With DFT-r2SCAN, we obtain for 2H delafossite CuO2Y (applied [11-20]–[1-100] shear of +1.2%) a lowest zone-center optical phonon frequency (negative if imaginary) of 38.35 cm^-1, an average ε_∞ of 4.638 and a direction-averaged n(0) of 2.154.

With DFT-PBEsol, we obtain for HfO2 [Pca21] a lowest zone-center optical phonon frequency (negative if imaginary) of 120.0 cm^-1, an average ε_∞ of 5.133 and a direction-averaged n(0) of 2.266. In the lab, HfO2 (phase not stated) shows an electronic permittivity of 4 (refractive index squared) and a refractive index of 1.95 (infrared).

With PET-MAD-S 1.6 (machine-learned potential), we obtain for AlI6In2Rb [R3] a lowest zone-center optical phonon frequency (negative if imaginary) of 24.29 cm^-1.

With DFT-PBEsol, we obtain for AlSiCN [P3m1] (-1.2% biaxial strain in the (0001) plane) a lowest zone-center optical phonon frequency (negative if imaginary) of 239.7 cm^-1, an average ε_∞ of 5.809, a direction-averaged n(0) of 2.410 and a Δn (n_e − n_o) of 0.019.

With DFT-r2SCAN, we obtain for Ti4RuPd [P4/mmm] (-3% biaxial strain in the (001) plane, other dimensions held) a lowest zone-center optical phonon frequency (negative if imaginary) of 113.4 cm^-1.

Calculations on AlNbRu2 [Fm-3m] (under uniaxial strain of +1.5% in the [111] direction, other dimensions fixed) with DFT-r2SCAN yield a lowest zone-center optical phonon frequency (negative if imaginary) of 193.4 cm^-1.

Calculations on AsNbO6Sn [P312] with DFT-r2SCAN yield a lowest zone-center optical phonon frequency (negative if imaginary) of -199.3 cm^-1.

Calculations on NbOsP [F-43m] with GAM yield a lowest zone-center optical phonon frequency (negative if imaginary) of 233.5 cm^-1.